Computed values

We ran LDA on a neutral Ge-site vacancy in tetragonal CaRhGeSi₂ in No. 107 (25-atom cell, from the pure elements) (remark: doubtful: it includes the strain energy of another functional's geometry) and found that its formation energy is 2.2 eV.

We ran rev-vdW-DF2 on a neutral Te-site vacancy (site 2 of 2) in monoclinic Pt₄SSe₅Te₂ in No. 6 (24-atom cell, from the pure elements) and found that its formation energy is 2.0 eV.

We ran r2SCAN on a neutral Mg vacancy in MgHgZn2Te4 in P3m1 (32-atom cell, from the pure elements) and found that its formation energy is 3.7 eV.

We ran WC on a neutral Al-on-Ni antisite defect (next to 3 Al, 4 Hf and 4 Ni) in trigonal Hf₂Ni₃CuAl₂ in No. 156 (32-atom cell, from the pure elements) (remark: doubtful: it includes the strain energy of another functional's geometry) and found that its formation energy is 0.7 eV.

We ran SevenNet-0+D3(BJ) (machine-learned potential) on a neutral W-site vacancy in orthorhombic WMoS₃Se in No. 44 (24-atom cell, from the pure elements) and found that its formation energy is 3.7 eV.

We ran rVV10 on a neutral S-on-Se antisite defect (site 1 of 5) in trigonal Ta₂Mo₂S₃Se₅ in No. 156 (48-atom cell, from the pure elements) and found that its formation energy is -0.5 eV.

We ran r2SCAN on a neutral Mg-site vacancy (next to 3 Se and 1 Te) in trigonal MgCd₂SeTe₂ in No. 156 (36-atom cell, from the pure elements) and found that its formation energy is 4.7 eV.

When a neutral Na-site vacancy in tetragonal NaPoSe₂ in No. 141 (32-atom cell, from the pure elements) is calculated with HSE06 (remark: doubtful: it includes the strain energy of another functional's geometry), the formation energy is 2.4 eV.